Simulation summary

r2SCAN+rVV10 gives GaN(0001) carrying 0.75 F per outermost Ga atom, with 2.9 N/nm² each replaced by 3 F (simulation cell with a 1.05 nm² cross-section parallel to the surface) (remark: a rebuilt layer, which a real surface needn't reach; from a provisional projection; the polar slab has an unscreened field) a mean ICOHP of the intact back bonds to F before the modification (lifted surface Ga bonded to 3 F of the added atoms) of -4.22 eV and a mean ICOHP of the intact back bonds to F after the modification (lifted surface Ga bonded to 3 F of the added atoms) of -4.41 eV.